Simulation summary

Ca16RuSi7O32 (Cm) by HSE → theoretical VBM–CBM gap 2.65 eV
CaPtGa3 (I4mm) by r²SCAN+rVV10 → bulk modulus K 86 GPa
Ir3S8 (R-3) by r²SCAN → largest atom-resolved magnetic moment 0.22 μB, magnetization 0.00 T, E(lowest non-FM order) − E(FM) -17 meV per magnetic atom
PdZnIn(130) (Cmcm) by r²SCAN → E_surf 0.95 J/m^2
LaIrIn5 (P4/mmm) by r²SCAN → calculated density 8.87 g cm⁻³, energy relative to competing phases -28 meV atom⁻¹, cohesive energy Ec 3.83 eV per atom, DOS at EF 0.33 per eV per atom
MgCrN2(10-14) (R-3m) by PET-MAD, on structures that it relaxed and DFT didn't (remark: on (10−14), next to Cr and N) → dissociative adsorption barrier of gas-phase H2 (MLIP, on MLIP-relaxed structures) 0.95 eV, H2 dissociation TS energy from a machine-learning potential on structures it optimized 0.95 eV, dissociative adsorption energy of H2 with fragments on neighboring sites, relaxed and evaluated with a machine-learned potential 0.86 eV
Au2GeO3 (P2_12_12_1) by HSE → theoretical smallest direct band-gap energy Eg,dir 1.68 eV, theoretical E_gap with SO coupling 1.57 eV
Hf2OsIr(111) (Fm-3m) by r²SCAN+rVV10 → E_surf 2.52 J/m^2